Task: estimate the r2SCAN+U result for the V3O5F3(010) surface [#9] (F termination above F and 2 O, from the bulk band edges).
Answer: electron affinity 6.4 eV

Q: What does HSE give for the SrGa2(P2O7)2(112) surface [#2] (a half layer of O termination above O, from the bulk band edges)?
A: The electron affinity is 2.4 eV.